Simulation summary

PBEsol run on Si: silicon with 1 N and 2 S added, and 4 Si removed, in charge state +1, structure f2cc5b finished: relative energy (starting structure = 0) = -0.49 eV